Calculated properties

1. Bi$_{6}$MgBa$_{2}$ in Fm$\bar{3}$m: r²SCAN+rVV10 magnetic moment 0.00 μ_B/atom
2. Tb4Co7Ge6 in Im-3m: PBE (remark: 4f moments left out) magnetic moment 0.00 μ_B/atom